[r2SCAN+rVV10] orthorhombic GeS [Pmc2₁, orthorhombic]: magnetic moment = 0.0 μB per atom
[DFT-r2SCAN] HoPaO4 [P4/mmm] (remark: 4f moments left out): magnetic moment = 0.0 μB per atom
[DFT-r2SCAN] orthorhombic La₄MgSi₄ [Pnma, orthorhombic]: magnetic moment = 0.2 μB per atom
[r2SCAN+rVV10] SbPS4 [P-1]: magnetic moment = 0.0 μB per atom